r²SCAN predicts that In4CdP4Se (#160) has a formation energy of -0.43 eV per atom.
AM05 gives AlAuZr (#74) a formation energy of -0.60 eV per atom.
GGA-PBEsol gives Ni4Co4Mn (#139) a formation energy of 0.02 eV per atom.
r2SCAN-L predicts that Ag3RhSr4 (#166) has a formation energy of -0.22 eV per atom.
r²SCAN predicts that Au5Cu (#12) has a formation energy of -0.01 eV per atom.
HSE gives La4PTe2S (P2/m) a formation energy of -2.00 eV per atom.
PET-MAD-S 1.6 (machine-learned potential) predicts that Zn5HgSe2Te4 (#156) has a formation energy of -0.57 eV per atom.
HSE predicts that VSiSe (#129) (remark: doubtful: it includes the strain energy of another functional's geometry) has a formation energy of -0.53 eV per atom.
MACE-MPA-0 (machine-learned potential) predicts that Mn8MoW3 (#156) has a formation energy of -0.15 eV per atom.
r²SCAN gives SnTi2ZrS8 (#156) (remark: doubtful: it includes the strain energy of another functional's geometry) a formation energy of -1.32 eV per atom.
PET-OMAD-S (machine-learned potential) gives GeSi8C3 (#156) a formation energy of 0.30 eV per atom.
PBEsol+D3(BJ) predicts that LaPbPSe (#160) (remark: doubtful: it includes the strain energy of another functional's geometry) has a formation energy of -1.04 eV per atom.